r2SCAN run on LaPdCuSb2 [P4/nmm] finished: permittivity at 633 nm (ε1) = -1.1, permittivity at 633 nm (ε2) = 19
r2SCAN run on YMgGa [P-62m] finished: formation energy = -0.58 eV/atom